* wurtzite GaN in P63mc, As on N's site next to P on N's site, charge 0, atom: P with 4 Ga at 2.19 to 2.21 Å, part of the defect: r²SCAN ΔSCF (remark: such values missed their lab check, which had only other elements) P 2p core-level binding energy shift relative to substitutional P on the Ga site in charge state +2 -6.15 eV, P 2p initial-state CLS vs. P_Ga (q = +2) -5.67 eV, final-state contribution to the P 2p core-level shift relative to P on the Ga site in charge state +2 -0.48 eV
* zinc-blende InP in F-43m, vacancy of In next to interstitial H, charge -2, atom: P with 3 In at 2.52 to 2.53 Å, 2.2 Å from the defect: PBEsol ΔSCF on r²SCAN geometries (remark: such values missed their lab check, which had only other elements; one k-point can split like atoms by about 0.3 eV) change in phosphorus 2p binding energy from its perfect-crystal value -0.94 eV